Q: What does r2SCAN+rVV10+SOC give for substitutional In on the Sn site in freestanding 1T-SnSe₂ monolayer (remark: such values missed their lab check)?
A: The transition level above valence band (+2/+1) is -0.58 eV, the transition level below conduction band (+2/+1) is 1.66 eV, the transition level relative to the vacuum level (+2/+1) is -6.88 eV, the transition level above valence band (+1/-1) is 0.25 eV, the transition level below conduction band (+1/-1) is 0.82 eV and the transition level relative to the vacuum level (+1/-1) is -6.04 eV.

Q: What does r2SCAN+rVV10 give for zinc blende AlN with Sc on 41.7% of the cation sites (stress-free, one quasi-random Al28Sc20N48 cell) (remark: not checked against measurements)?
A: The energy relative to the wurtzite phase is 156.6 meV per formula unit.

Q: What does harmonic transition-state theory on RPBE//rev-vdW-DF2 give for the reaction CH3NHC* → CH2NHC* + H* on Ru(10-11)?
A: The log10 of the forward rate constant in s⁻¹ (200 °C) is 4.4, the log10 of the forward rate constant in s⁻¹ (300 °C) is 5.8, the log10 of the forward rate constant in s⁻¹ (400 °C) is 6.9 and the log10 of the backward rate constant in s⁻¹ (300 °C, per site at unit coverages) is 7.7.

Q: What does DD-RSH-CAM give for a ruthenium-on-silicon substitution in zinc blende GeSi?
A: The distance from the Ru atom to its nearest neighbour, Ge (charge 0) is 2.36 Å, the displacement of the Ru atom from the lattice site (charge 0) is 0.08 Å, the distance from the Ru atom to its nearest neighbour, Ge (charge -1) is 2.35 Å and the displacement of the Ru atom from the lattice site (charge -1) is 0.09 Å.

Task: estimate the DD-r2SCAN result for interstitial B in monoclinic HfO2 (P21/c) (net spin 1 μB at charge -2 and 0 μB at charge -3, in a metastable form at charge -3) (remark: one charge is never the lowest (negative U); the host also self-traps holes; such values missed their lab check).
Answer: vertical emission energy if radiative (hole capture at charge -3) 4.32 eV and vertical photoionization energy (hole release from charge -2) 6.40 eV

Q: What does r2SCAN+rVV10 give for the reaction Si-O + H2O → Si-OH + H-O of one molecule with one Si-O bond in ZrSiO₄ (amorphous) (at one 1.67 Å bond picked for a low transition state, with the attacked Si bonded to 4 O, and the leaving O to 1 Si and 2 Zr at angles of 98° and 105° to the bond, with the molecule beside it, before it reacts) (remark: a learned potential made the glass; other bonds change too)?
A: The Bader charge of the attacked Si is 3.22 e, the Bader charge of the leaving O is -1.48 e, the Bader charge of the molecule's O is -1.35 e and the Bader charge of the transferred H is 0.67 e.

Task: estimate the rev-vdW-DF2 result for CH3 adsorbed on Rh(111) precovered with 6.0 CH3 per nm² (1.01 nm² cell) (remark: this method missed its lab check on clean surfaces).
Answer: adsorption energy (negative if bound) -1.96 eV and change in adsorption energy from the clean surface (positive if weaker) 0.17 eV

Q: What does r2SCAN-D4//ωB97X-D3(BJ) give for gaseous Nb(O)Me⁻ (quartet, anion of: methyloxoniobium) (remark: the doublet is spin-contaminated, so the true gap may differ much; a ground state's spin is unsure)?
A: The electronic energy of the doublet relative to the quartet is 0.08 eV.

Q: What does transition-state theory on optB88-vdW//r2SCAN+rVV10 give for the reaction MoO2Cl2 → MoOCl2* + O* on bare CoSi2(111), ending in a Si-Co-Si trilayer (1.10 nm² cell, gas at 10 Pa) (remark: r2SCAN+rVV10 missed its lab check on sticking probabilities; a higher saddle may lie on the way; other bonds change too; the adsorbed molecule has a nearly broken bond; the product can fall back, so it assumes a further step that takes 1 s; with estimated vibrations)?
A: The log10 of the net rate per site in s⁻¹, ignoring competing reactions (150 °C) is -6.5, the log10 of the net rate per site in s⁻¹, ignoring competing reactions (250 °C) is -5.3, the log10 of the net rate per site in s⁻¹, ignoring competing reactions (350 °C) is -4.5 and the log10 of the net rate per site in s⁻¹, ignoring competing reactions (450 °C) is -3.9.

Q: What does ωB97X-D3(BJ) give for an intermediate of the gas-phase ligand exchange AlF3 + Al(CH3)3 → Al(CH3)F2 + Al(CH3)2F (singlet, with both the old and the new bonds)?
A: The entropy at 298 K and 1 bar relative to the separated reactants is -166.3 J/(mol K), the Al-Al distance (additional bond between the two reactants) is 2.67 Å, the Al-Al Mayer bond order (additional bond between the two reactants) is 0.12 and the total Hirshfeld charge on the first reactant's atoms is -0.18 e.

Q: What does r2SCAN+rVV10 give for the reaction MoCp2H2 → MoH2(C5H5)* + C5H5* (MoCp2H2 = bis(cyclopentadienyl)dihydridomolybdenum) at a full inhibitor layer of bis(dimethylamino)dimethylsilane (bound by SiMe2(NMe2)2 → SiC4H12N* + C2H6N*; 1.1 per nm²), less one molecule per cell, on clean TiN(100) surface (lateral cell area: 1.78 nm²) (remark: not checked against measurements; a spectator ligand has slipped on or left its metal; an unconfirmed saddle; its electronic state is in doubt)?
A: The transition-state energy (relative to the separated reactants) is -0.43 eV, the activation barrier (from the adsorbed state) is 1.64 eV and the shift of the transition-state energy by the inhibitor (inhibited less uninhibited surface, each at its best site) is 1.65 eV.

Q: What does r²SCAN give for a free-standing [10-10] nanowire (d = 0.45 nm) of hexagonal niobium disilicide (No. 180) (9 atoms per unit cell, composition Nb₃Si₆)?
A: The share of the bulk's bonds lost in the ideal cut (bonds of up to 3.14 Å) is 53 % and the share of undercoordinated atoms in the ideal cut is 100 %.

Task: estimate the r²SCAN result for an H atom (neighbours Ga at 1.68 Å (which has 2 O), Ga at 1.74 Å (4 O); nearest O at 2.52 and 2.67 Å) at an O vacancy holding one H (charge 0; as H on metal; the missing O was bonded to 3 Ga; nearest metals Ga at 1.6 Å, Ga at 1.8 Å, Ga at 2.3 Å, Ga at 3.4 Å and Ga at 3.5 Å) in a-Ga-Zn-O (cation ratio Ga:Zn = 5:1) (remark: a learned potential made the glass; this form is never the stable one in HSE06).
Answer: net s spin on the atom (in its PAW sphere) 0.037 electrons

Q: What does GGA-PBEsol give for wurtzite AlN alloyed with Mg and Ti at 16.7% and 16.7% of the cation sites, respectively ((0001) epitaxial film, -3% biaxial strain, alloy modeled by one Al₃₂Mg₈Ti₈N₄₈ SQS) (remark: the same calculation in r2SCAN+rVV10 missed its lab check)?
A: The electromechanical coupling kt² is 3.9 %.

Task: estimate the PBE0-D3(BJ)//ωB97X-D3(BJ) result for the gas-phase addition MoO2Br2 + N2H4 → MoO(NH2NH)(OH)Br2 (remark: not checked against measurements).
Answer: activation enthalpy at 298 K (from separated reactants, singlet path) 46.1 kJ/mol

Task: estimate the rev-vdW-DF2 result for the band of the Si-O stretch of OH bonded to Si (mixed with the motion of the slab's own bonds; the higher in wavenumber of 2 such; 5 modes per cell) on α-quartz SiO2(10-10) with 7.6 vicinal silanols per nm² (lateral cell size 1.3 nm²) (remark: such values missed their lab check in r2SCAN+rVV10).
Answer: harmonic wavenumber (intensity-weighted mean) 957 cm-1

Task: estimate the HSE06 on r2SCAN geometries result for Ge on Si's site at the 90° Shockley partial in Si (Fd-3m) (Burgers vector 1/6⟨112⟩, line along ⟨110⟩, glide plane (111), core structure: glide set, with the double-period reconstruction, one defect per 15.4 Å of line) (remark: the same calculation in r2SCAN missed its lab check).
Answer: binding energy to the dislocation (positive if they attract, Fermi level 0.09 eV above the valence band) 0.10 eV and binding energy to the dislocation (positive if they attract, Fermi level 0.97 eV above the valence band) 0.10 eV

Task: estimate the PBE0-D3(BJ) result for the gas-phase reaction Ti(vinyl)(NMe2)3 → TiH(NMe2)3 + C2H2 (remark: not checked against measurements).
Answer: reaction enthalpy at 298 K 201.1 kJ/mol and reaction entropy at 298 K and 1 bar 134 J/(mol K)

Task: estimate the ωB97M-V/SMD//B3LYP-D4 with 12 explicit outer waters result for the aqueous equilibrium [Y(H2O)8]³⁺ + C2H4O7P2⁴⁻ ⇌ [Y(C2H5O7P2)(OH)(H2O)6]⁻ + H2O (ligand, in any protonation state: 1-hydroxyethane-1,1-diphosphonate) (remark: this method missed its lab check; the method's mean absolute error on like measurements is 1.8 log units).
Answer: log10 of the binding constant at 25 °C 14.9 and standard Gibbs energy of reaction at 25 °C -84.9 kJ/mol

Task: estimate the harmonic transition-state theory on r2SCAN+rVV10//rev-vdW-DF2 result for *AlH → *Al + *H on the mixed Al/Co-terminated CoAl(110) surface (remark: the same calculation in rev-vdW-DF2 missed its lab check on barriers; the slab's lower magnetic state isn't used).
Answer: log10 of the forward rate constant in s⁻¹ (200 °C) 11.8, log10 of the forward rate constant in s⁻¹ (300 °C) 12.0, log10 of the forward rate constant in s⁻¹ (400 °C) 12.2 and log10 of the backward rate constant in s⁻¹ (300 °C, per site at unit coverages) 9.8

Task: estimate the r2SCAN+rVV10 result for a shorted capacitor of polar (Pca21) Hf0.5Zr0.5O2 (001) between W(110) electrodes (8 cation planes thick, ordered alloy, bcc W strained to fit the film, abrupt single-domain model, polarization counted from cubic fluorite, with Al in place of all the outermost cations and 1/2 O removed for each outermost cation at its top interface, polarized toward the top interface, at the interface that the polarization points toward) (remark: not checked against measurements; the film reconstructed here).
Answer: distance from the film's outermost cations to the electrode's first plane 2.51 Å, buckling of the electrode's first plane 0.32 Å, Bader charge of the nearer half of the electrode -0.64 e/nm², mean Bader charge of the film's outermost O -1.41 e and greatest height of the film's O beyond its outermost cations 1.45 Å

Task: estimate the r2SCAN-D4/SMD//B3LYP-D4 result for the aqueous cleavage of the Si-N bond of Si(OH)3-N(SiH3)2 (a cluster model of silicon nitride) by water (helped by H2SO4) (3 further explicit waters, etchant at 1 mol/L, its parts already together, an alternative to the lowest path found, associative path) (remark: this method missed its lab check; ωB97M-V's Si-N barriers are far below those from measured etch rates).
Answer: Gibbs energy barrier at 25 °C (largest rise from the reactants or any minimum reached first) 51.4 kJ/mol

Task: estimate the LAK on r2SCAN geometries result for the 91 O atoms in a-InGaZnO (In:Ga:Zn = 2:1:2) (melt-quench model no. 3, without defects) (remark: such values missed their lab check; a learned potential made the glass).
Answer: mean size of the quadrupole coupling C_Q of ¹⁷O (over all) 2.93 MHz, mean size of the quadrupole coupling C_Q of ¹⁷O (over the 28 bonded to 3 metals) 4.15 MHz and mean size of the quadrupole coupling C_Q of ¹⁷O (over the 62 bonded to 4 metals) 2.39 MHz

Q: What does r2SCAN-D4//PBE0-D3(BJ) give for the gas-phase reaction Si(NHMe)(OMe)3 → SiH(OMe)3 + HN=CH2 (remark: not checked against measurements)?
A: The reaction enthalpy at 298 K is 186.8 kJ/mol.

Task: estimate the r2SCAN-D4/SMD//B3LYP-D4 with 12 explicit outer waters result for the displacement of one H₂O from [Ni(H₂O)₆]²⁺(aq) by HPO₄²⁻(aq) to form [Ni(HPO₄)(H₂O)₅](aq) (ligand, in any protonation state: phosphate) (remark: the same calculation in ωB97M-V/SMD missed its lab check; the method's mean absolute error on like measurements is 1.9 log units).
Answer: log10 of the binding constant at 25 °C 5.4

Q: What does HSE06 ΔSCF on r2SCAN geometries give for an In atom (neighbours O at 2.11, 2.13, 2.19, 2.41 and 2.41 Å; H at 1.92 Å; nearest metal Ga at 2.97 Å; 1.92 Å from the defect) at an O vacancy holding two H (charge 0; as two H on metals; the missing O was bonded to 2 In and 2 Zn; nearest metals Zn at 2.1 Å, In at 2.2 Å, Zn at 2.6 Å, In at 3.2 Å and Ga at 3.4 Å) in low-density a-InGaZnO₄ model with ρ = 5.24 g·cm⁻³ (remark: not checked against measurements; a learned potential made the glass; includes a lasting rearrangement of the glass)?
A: The core-level In 3d binding-energy shift (relative to its element's mean in the defect-free film) is 0.57 eV.

Q: What does ωB97M-V//ωB97X-D3(BJ) give for the gas-phase dissociative electron attachment e⁻ + GaHI2 → GaHI + I⁻ (remark: not checked against measurements)?
A: The thermochemical threshold energy at 0 K is 0.01 eV.

Q: What does PBEsol on HSE06 geometries give for F on C's site next to a vacancy of Si in 4H-SiC (P63mc) (4H polytype, charge +1, spin 1, on the hexagonal site of Si and the quasi-cubic site of C, about Cs symmetry)?
A: The net spin on all the C atoms is 1.82 electrons, the net spin on all the F atoms is 0.01 electrons and the net spin on all the Si atoms is 0.18 electrons.

Q: What does transition-state theory on optB88-vdW//r2SCAN+rVV10 give for the reaction MoO2Cl2 → MoO2Cl* + Cl* at a full inhibitor layer of 3-hexyne (bound by hexyne → C6H9* + H*; 2.6 per nm²), less one molecule per cell, on bare TiSi₂ (C54) (001) (10 Pa gas pressure, 1.57 nm² cell) (remark: not checked against measurements; the slab has a lower form; with estimated vibrations)?
A: The log10 of the reverse rate constant in s⁻¹ (400 °C) is 11.1.

Q: What does ωB97M-V/SMD//B3LYP-D4 with no outer waters give for the [Ce(C₃H₃O₄)(H₂O)₇]²⁺ complex in water (capped square antiprismatic, doublet, ligand bound by 2 carboxyl O, protonated at carboxyl O; ligand, in any protonation state: malonate)?
A: The intrinsic atomic orbital charge on Ce is 1.49 e, the intrinsic atomic orbital charge on the malonate ligand is -0.65 e, the mean intrinsic atomic orbital charge per water ligand is 0.17 e, the intrinsic atomic orbital charge on the most positive H is 0.429 e and the spin population on Ce is 1.01.

Q: What does scalar-relativistic LDA give for a pair of neutral Cd atoms in vacuum (lowest potential curve found, separated-atom asymptote set to zero) (remark: not checked against measurements)?
A: The interaction energy (1.4 Å apart) is 48.84 eV, the interaction energy (1.5 Å apart) is 32.02 eV, the interaction energy (1.6 Å apart) is 20.92 eV, the interaction energy (1.8 Å apart) is 8.932 eV, the interaction energy (2 Å apart) is 3.735 eV and the interaction energy (2.2 Å apart) is 1.450 eV.

Q: What does scalar-relativistic ωB97M-V give for an isolated Ne⁰–Kr⁰ atom pair (lowest state found, impact parameter b = 0, vs. Ecm) (remark: the same calculation in r2SCAN missed its lab check on noble gases' repulsion below 80 eV)?
A: The distance of closest approach (at 1000 eV) is 0.4517 Å and the distance of closest approach (at 3000 eV) is 0.2956 Å.